Simulation summary

* BaSr2Ti3O9 (P4/mmm): DFT-PBEsol calculated band gap 1.79 eV
* TiAgTeSe (R3m), 8 GPa: DFT-PBEsol lattice constant a 3.482 Å, lattice constant c 21.90 Å, density 7.851 g/cm³, mean distance to the nearest neighbour 2.628 Å, mean distance from the Ti site to its 6 nearest neighbours 2.619 Å
* HfZr3N4 (Cmmm): DFT-PBE density 8.773 g/cm³, mean distance to the nearest neighbour 2.273 Å, lattice constant a 6.485 Å, lattice constant b 9.162 Å, lattice constant c 3.238 Å, mean distance from the Zr site to its 6 nearest neighbours 2.303 Å
* Ni4Mn3Al (Im-3m): DFT-PBEsol lattice constant a 5.732 Å, density 7.522 g/cm³, mean distance to the nearest neighbour 2.482 Å